First-principles data

Task: estimate the DFT (PBEsol) result for BSb$_3$Zr$_5$ (P6$_3$/mcm, hexagonal).
Answer: mass per unit volume 7.89 g/cm³, signed distance to the hull of all other phases (positive above) -14 meV per atom and DOS at E$_F$ 0.35 per eV per atom

Q: What does DFT (r2SCAN) give for Ga$_3$O$_7$V (R3m, rhombohedral)?
A: The mass per unit volume is 4.73 g/cm³, the signed distance to the hull of all other phases (positive above) is 22 meV per atom and the crystal binding energy relative to isolated atoms is 5.21 eV atom⁻¹.

Task: estimate the DFT (r2SCAN) result for CrN$_5$OP$_2$Si (Cm, monoclinic).
Answer: mass per unit volume 4.28 g/cm³, signed distance to the hull of all other phases (positive above) 45 meV per atom and crystal binding energy relative to isolated atoms 5.13 eV atom⁻¹

Q: What does DFT (r2SCAN) give for Au$_3$Ir$_2$La (P6/mmm, hexagonal)?
A: The mass per unit volume is 15.77 g/cm³, the signed distance to the hull of all other phases (positive above) is 340 meV per atom, the crystal binding energy relative to isolated atoms is 4.90 eV atom⁻¹ and the DOS at E$_F$ is 0.81 per eV per atom.

Q: What does DFT (r2SCAN) give for YCoGe (P4/nmm)?
A: The mass per unit volume is 6.56 g/cm³, the signed distance to the hull of all other phases (positive above) is 7 meV per atom, the crystal binding energy relative to isolated atoms is 4.89 eV atom⁻¹ and the DOS at E$_F$ is 0.32 per eV per atom.

Task: estimate the r2SCAN+U result for KMo$_2$NaO$_4$ (C2/m, monoclinic).
Answer: mass per unit volume 5.12 g/cm³ and signed distance to the hull of all other phases (positive above) 30 meV per atom

Task: estimate the DFT (r2SCAN) result for Lu$_3$O$_7$Ta (C222$_1$, orthorhombic).
Answer: mass per unit volume 9.68 g/cm³, signed distance to the hull of all other phases (positive above) 14 meV per atom and crystal binding energy relative to isolated atoms 7.37 eV atom⁻¹

Task: estimate the DFT (r2SCAN) result for KAg2SbS4 (I222).
Answer: mass per unit volume 4.09 g/cm³ and crystal binding energy relative to isolated atoms 3.11 eV atom⁻¹

Task: estimate the DFT (r2SCAN) result for GePd$_7$ (Fm$\bar{3}$m, cubic).
Answer: mass per unit volume 11.44 g/cm³, signed distance to the hull of all other phases (positive above) 48 meV per atom, crystal binding energy relative to isolated atoms 4.26 eV atom⁻¹ and DOS at E$_F$ 1.21 per eV per atom

Q: What does DFT (r2SCAN) give for Ca$_4$Ir$_6$O$_{19}$ (I23, cubic)?
A: The mass per unit volume is 7.19 g/cm³, the signed distance to the hull of all other phases (positive above) is 36 meV per atom, the crystal binding energy relative to isolated atoms is 5.15 eV atom⁻¹ and the DOS at E$_F$ is 0.19 per eV per atom.

Q: What does DFT (r2SCAN) give for AlCo$_2$Pr$_2$ (C2/c, monoclinic)?
A: The mass per unit volume is 6.84 g/cm³, the signed distance to the hull of all other phases (positive above) is 105 meV per atom and the DOS at E$_F$ is 0.74 per eV per atom.

Q: What does r2SCAN+rVV10 give for Cs4Cd2GeSiTe8 (Cc)?
A: The mass per unit volume is 4.78 g/cm³, the signed distance to the hull of all other phases (positive above) is 10 meV per atom and the crystal binding energy relative to isolated atoms is 2.93 eV atom⁻¹.